Calculated properties

With GW (G₀W₀@LDA), we obtain for zinc-blende ZnS (F-43m) (+1.5% shear strain between [110] and [001]) a calculated E_g^dir of 3.347 eV. As measured, unstrained ZnS (sphalerite, F-43m) has a band gap of 3.6 eV (at Γ).
Calculations on ZrS2 (Fd-3m) with GW (G₀W₀@PBE) yield a calculated E_g^dir of 1.072 eV.
Calculations on WCaO4 (I41/a) (-1% biaxial strain in the (001) plane) with HSE06@PBE yield a calculated E_g^dir of 5.835 eV.
Calculations on Na2S (P63/mmc) (at 2 GPa) with PBEsol+D3(BJ) yield a calculated E_g^dir of 2.089 eV.